Simulation summary

| Crystal | Symmetry | Theory | Theoretical band gap Eg [eV] |
|---|---|---|---|
| Pd4Co3Sn2 | C2/m | DFT-r2SCAN | 0.00 |